{"formula": "Ga2BP2As", "sg": "I-4m2", "case": "at the lattice parameters of Al2BP2As", "xc": "PET-OMat-S (machine-learned potential)", "bulk modulus [GPa]": 88}
{"formula": "YRu4Si6", "sg": "I-42m", "xc": "r²SCAN", "energy of formation [eV per atom]": -0.58}